DFT results

crystal; space group; case; method; remark; result
La2GeI2; C2/m; -; PET-OMAD-S+D3(BJ) (machine-learned potential); -; compression modulus 28 GPa
alpha-SnO; P4/nmm; sheet, 3 layers; rev-vdW-DF2; -; cleaving energy 0.4 J/m2
WP; P-6m2; -; PBEsol; -; "a 3.215 Å; unit-cell edge length c 3.193 Å"
MgHgZnS3; P3m1; -; LDA; doubtful: it includes the strain energy of another functional's geometry; E_form -0.8 eV per atom
GeCrTe3; -; Vac_Te^{0} center in a sheet, periodic cell with 30 atoms; r2SCAN; doubtful; valence band maximum below the vacuum level 5.3 eV
Ge2WCrTe6; R3; -; LDA; doubtful: it includes the strain energy of another functional's geometry; E_form 0.1 eV per atom
MnPdGe; -; film with its surfaces parallel to the (10-10) planes, thickness of about 10 Å, with substitution of the outermost Pd by Pt; PBEsol; -; "electronic density of states near the Fermi level (within about 0.2 eV) 0.496 states/eV per atom; spin polarisation near the Fermi level -31.21 %; maximum atom-resolved spin moment 3.601 μ_B"
(110)-oriented ScTaMnCo surface; P4mm; 6.5 Å thick layer; PBE; doubtful; electronic density of states near the Fermi level (within about 0.2 eV) 1.425 states/eV per atom